First-principles data

Formula; Symmetry; Case; measured; Theory; Remark; Result
YGaAl₂O₆; R32; (0001)-plane biaxial strain: +3%, cell clamped out of plane; -; GGA-PBE; -; "average nearest-neighbor distance 1.987 Å; minimum distance from O to its nearest neighbors 1.919 Å; maximum distance from O to its first-shell neighbors 2.463 Å"
Ga₃PAsSb; P3m1; -; -; PET-MAD-S 1.6 (machine-learned potential); without LO-TO splitting; highest optical phonon frequency at Γ 343 1/cm
ScBiO₂Te; I4mm; -; -; GGA-PBE; -; "lowest optical-branch frequency at the BZ center (negative for an imaginary mode) 39.29 1/cm; mean electronic dielectric constant ε∞ 13.27; mean long-wavelength refractive index 3.643"
Pb₂SnTiO₆; Pmm2; -; -; GGA-PBE; -; theoretical Eg^dir 1.910 eV
ordered In₀.₅Al₀.₅Sb; P3m1; ordered, space group P3m1, 33% unlike pairs; -; revTPSS; -; theoretical band-gap energy 0.6 eV
Ge2ZrTiO6; R3m; +1.2% uniaxial strain along [0001]; -; GGA-PBE; -; volume per atom 14 Å³/atom
TaNbW2Se8; Pmm2; -3.6% biaxial strain in the (010) plane, other dimensions held; -; DFT-LDA; -; near-Fermi-level density of states (DOS, window half-width ≈ 0.4 eV) 0.393 states/eV per atom
Zr₃MoN₄; Cmmm; uniaxial strain ε = +1.5% along [010]; -; r²SCAN; -; theoretical band-gap energy 0.0 eV
V₄AlC₃ MAX phase; P6₃/mmc; -; a = 2.93, c = 22.74 Å; GGA-PBE; -; "unit-cell edge length a 2.922 Å; c-axis length 22.79 Å"
Mn₂Ni₄ZnGe; C2/m; uniaxial strain ε = +1.2% along [001]; -; DFT-LDA; -; "near-Fermi-level density of states (DOS, window half-width ≈ 0.2 eV) 0.507 states/eV per atom; near-EF spin polarization -5.36 %; maximum local spin moment 3.451 Bohr magnetons"
lithium hexafluorozirconate; P-31m; -1% (0001) biaxial strain; -; GGA-PBEsol; -; strain perpendicular to the (0001) plane 0.754 %
LuVO3; Pm-3m; on the lattice of LaVO3; -; TPSS; doubtful; magnetic moment per atom 0.4 μB per atom